Simulation summary

| Compound | Space group | System | Theory | Result |
|---|---|---|---|---|
| trigonal Mg2BaN2 | No. 164 | - | HISS+SOC | calculated direct band gap 2.733 eV |
| orthorhombic perovskite GaLaO3 | - | applied [001]–[010] shear of +4.5% | DFT (PBEsol) | lowest ω_opt(Γ) (< 0 if imaginary) 72.91 1/cm |